Calculated properties

[DFT-r2SCAN] orthorhombic LaSc3Pt2 intermetallic in Pmc2_1, No. 26: avg. Bader charge (La) = 1.21 e, avg. Bader charge (Sc) = 1.47 e, avg. Bader charge (Pt) = -2.82 e
[DFT-r2SCAN] trippkeite (As2CuO4): avg. Bader charge (Cu) = 1.25 e, avg. Bader charge (As) = 1.80 e, avg. Bader charge (O) = -1.21 e